Computed values

An H atom (neighbours Ga at 1.59 Å (which has 3 O), Zn at 1.84 Å (4 O); nearest O at 2.50 and 2.75 Å) at an O vacancy holding one H (charge 0; as H on metal; the missing O was bonded to 1 In, 1 Ga and 1 Zn; nearest metals Ga at 1.8 Å, Zn at 2.1 Å, In at 2.5 Å, Zn at 2.7 Å and Zn at 3.2 Å) in am-InGaZnO4 was studied in LAK on r2SCAN geometries (remark: a learned potential made the glass; it may ionize in a larger cell; this form is never the stable one in HSE06), where its net s spin on the atom (in its PAW sphere) equals 0.003 electrons.